Calculated properties

rev-vdW-DF2 predicts that EtNH2 adsorbed on bare NiSi(010), in the setting Pnma, whose b is the shortest axis (coverage 0.89 per nm², intact) (remark: the thin slab distorts; the surface is metastable, as it has a lower form) has a length of the shortest adsorbate-to-surface N-Si bond of 1.96 Å.
PBEsol gives supported Pt_5 cluster on bare β-phase Mo₂N(001) (energetically best arrangement flat on the substrate) a minimum Pt-Pt interatomic distance in the cluster of 2.76 Å, a shortest bond length to surface N of 2.14 Å, a total Bader charge of the cluster of -2.77 e, a net Hirshfeld spin moment of the cluster of 0.0 Bohr magnetons and an E_adh (vs. isolated cluster at its as-adsorbed geometry, positive if bound) of 21.43 eV.
PBE0-D3(BJ)//ωB97X-D3(BJ) predicts that gaseous WS⁻ (quartet, anion of: tungsten monosulfide) (remark: a ground state's spin is unsure) has a sextet–quartet electronic energy gap, E(sextet) − E(quartet) of -0.07 eV.
RPBE ΔSCF on r²SCAN+rVV10 geometries gives an N atom (in C6H18HfN3; bonded to 2 C and Hf, and to Ir of the surface; one of 2 alike) of the adsorbed product of the step Hf(NMe2)4 → Hf(NMe2)3* + NMe2* on bare Ir(111) (coverage 0.98 per nm²) (remark: its lab check passed, but had no case like this; the product may have lower forms) a N 1s binding energy (referenced to the Fermi level, calibrated to one measured line) of 398.63 eV.
HSE06 predicts that a C dangling bond (backed by three Si) with added Cl near the interface of SiO2 on the polar faces of 4H-SiC (0.9 Å into the 4H-SiC from interface 2, the C face, (000-1), of 4H-SiC against SiO2) (remark: one site in one model; the site was built around H, so may be tight; a lower structure may be missing; not checked against measurements) has an Eb(Cl) at constant q = 0 (vs. free Cl atom, Eb > 0 means bound) of 2.26 eV, a Cl binding energy Eb (vs. free atom, positive = bound, EF at the 4H-SiC VBM) of 2.26 eV, a Cl binding energy Eb (free-atom reference, positive if bound, EF at 4H-SiC midgap) of 2.26 eV and an Eb vs. free Cl atom (EF = Ec of 4H-SiC, > 0 if bound) of 0.97 eV.
r²SCAN-D4//ωB97X-D3(BJ) gives Co(CO)₂⁻ formation through loss of neutral SiH₃ in DEA to gaseous Co(SiH₃)(CO)₂ (remark: not checked against measurements; a ground state's spin is unsure) a reaction threshold energy from thermochemistry at 0 K of 0.76 eV.
HSE06 on r²SCAN geometries predicts that an O atom (bonded to 1 In and 2 Ga; 3.08 Å from the defect) at an O vacancy holding one H (charge +1; as H on metal; the missing O was bonded to 1 In, 2 Ga and 1 Zn; nearest metals Zn at 1.9 Å, In at 2.0 Å, Ga at 2.4 Å, Ga at 2.9 Å and Ga at 3.2 Å) in amorphous In-Ga-Zn oxide (In:Ga:Zn = 1:2:1) (remark: such values missed their lab check; a learned potential made the glass; includes a lasting rearrangement of the glass) has a C_Q(¹⁷O) of 5.92 MHz.
ωB97M-V/C-PCM//B3LYP-D4 gives silicon–chlorine bond cleavage in Si(OH)₃-Cl by HF under aqueous conditions (explicit solvation by 3 extra waters, 1 molar etchant, direct channel, not via an adduct) (remark: this method missed its lab check) a G(reactant complex) − G(separated reactants) at 25 °C of 20.4 kJ/mol, a Gibbs energy at 25 °C of the activated complex (formation of Si–F, rupture of Si–Cl, 2 hydrogen transfers) taking the separated reactants as zero of 50.7 kJ/mol and a Gibbs free energy of the product complex relative to the separated reactants at 25 °C of -28.7 kJ/mol.
RPBE on r²SCAN+rVV10 geometries gives one Ru atom on free-standing graphene with a divacancy whose 4 rim atoms each carry one H (remark: not checked against measurements; leaving the opening costs more; a lower state that displaces an atom of the sheet isn't counted) a through-sheet diffusion barrier from the deepest site of 1.16 eV.
ωB97M-V//ωB97X-D3(BJ) gives gaseous InMe2(OiPr) (name: isopropoxodimethylindium) an In 5p character of the excess-electron orbital in the relaxed anion of 43 %, an In 5s character of the excess-electron orbital in the relaxed anion of 23 %, a C 2p character of the excess-electron orbital in the relaxed anion of 12 %, a H 1s character of the excess-electron orbital in the relaxed anion of 5 %, an O 2p character of the excess-electron orbital in the relaxed anion of 5 % and a share of the attached electron's orbital in the relaxed anion not accounted for by the isolated atoms' occupied shells of 9 %.
r2SCAN gives a Ga atom (neighbours O at 1.85, 1.86, 1.87 and 1.90 Å; nearest metal Zn at 3.07 Å) in amorphous oxide with a metal composition of In:Ga:Zn = 1:1:4 (pristine, quenched model 2) (remark: not checked against measurements; a learned potential made the glass) a Ga 1s binding energy shift without final-state effects, relative to the Ga average in the defect-free film of -0.06 eV.
r²SCAN-D4//ωB97X-D3(BJ) predicts that the reactant complex for gas-phase oxidative addition of H₂O to RhCl(CO) to give RhH(OH)Cl(CO) (triplet state) (remark: not checked against measurements) has a H − H(separated reactants) at 298 K of -63.4 kJ/mol.
r2SCAN predicts that orthorhombic Ga₂Mg (Pbam, No. 55) (cell edges c, a, b in order of increasing length) has an a-axis length of 6.719 Å, a cell length b of 16.175 Å and a unit-cell edge length c of 4.079 Å.
r²SCAN ΔSCF on r²SCAN+rVV10 geometries predicts that a Hf atom (bonded to 4 O, and to 2 N of the surface) of intact adsorbed Hf(OMe)4 on a-Si₃N₄ with 4.3 NH₂/nm² and 4.3 NH/nm² (adsorbate coverage of 0.86 per nm²) (remark: not checked against measurements; one small patch, and a learned potential made the glass; the surface is metastable, as it has a lower form; less sure for a transition metal in a compound) has a core-level Hf 4f7/2 binding-energy shift (relative to Hf bonded to 4 O in gaseous Hf(OMe)4) of -1.14 eV, an initial-state part of the Hf 4f7/2 shift (relative to Hf bonded to 4 O in gaseous Hf(OMe)4) of 0.11 eV and a final-state (screening) part of the Hf 4f7/2 shift (relative to Hf bonded to 4 O in gaseous Hf(OMe)4) of -1.25 eV.
PBEsol (partly with r²SCAN force constants) + T-matrix and Boltzmann transport gives substitutional bromine (Br_Ge) in α-germanium (q = +1, defect density 1×10²⁰ cm⁻³, without phonon-carrier scattering) (remark: the same calculation in r2SCAN missed its lab check on dopants that give free carriers; rough, as its electronic state depends on the k-points; the host's gap nearly or wholly closes in this functional) a lattice thermal conductivity at 300 K with a boundary scattering length of 20 nm of 5.40 W m⁻¹ K⁻¹, a lattice thermal conductivity at 300 K with a boundary scattering length of 100 nm of 9.02 W m⁻¹ K⁻¹ and a lattice thermal conductivity at 300 K with a boundary scattering length of 1000 nm of 13.6 W m⁻¹ K⁻¹.
transition-state theory on r²SCAN+rVV10 predicts that bis(tert-butylimido)bis(dimethylamido)molybdenum adsorbed on clean (111) facet of Pt (simulation cell cross-section 1.07 nm²) (remark: its electronic state is in doubt) has an Arrhenius desorption activation energy of the intact molecule at 250 °C of 3.77 eV, a lg(A/s⁻¹) for desorption of the undissociated molecule, T = 250 °C of 24.3, a log10 of the rate constant for non-dissociative desorption in s⁻¹ at 150 °C of -20.6, a log10 of the rate constant for non-dissociative desorption in s⁻¹ at 250 °C of -12.0, a log10 of the rate constant for non-dissociative desorption in s⁻¹ at 350 °C of -6.1 and a log10 of the rate constant for non-dissociative desorption in s⁻¹ at 450 °C of -2.0.